| Crystal | Symmetry | Method | in-plane (ab) electron effective mass [m_0] | m_e* along c [m_0] |
|---|---|---|---|---|
| InTiMoO6 | P42nm | r²SCAN+U | 2.5 | 5.7 |
| SrUO2N | I4/mcm | DFT (r2SCAN) | 1.6 | 5.5 |